iron monoantimonide [P63/mmc], spins alternating (0001) planes | DFT (PBEsol) | unit-cell parameter a: 3.929 Å | mass per unit volume: 8.950 g/cc | mean nearest-neighbour distance: 2.523 Å [experimental value: FeSb (hexagonal, P63/mmc): a = 4.06 Å (X-ray diffraction), density 8.05 g/cm³ (X-ray diffraction)]
BaFe2TiO6 [R3] | DFT (LDA) | highest spin magnetic moment among all atomic sites: 3.487 μB